FeB-type ZrSi
functional: r2SCAN
intrinsic resistivity at 300 K: 20 uOhm cm
observed: resistivity 49.4 μΩ cm (B27)

FeNi5 (space group Cmmm)
functional: PBEsol
intrinsic resistivity at 300 K: 2 uOhm cm